First-principles data

[DFT (r2SCAN)] Hf2 Sc9 Zr1 (#123): theoretical band gap in the presence of spin-orbit coupling = 0.00 eV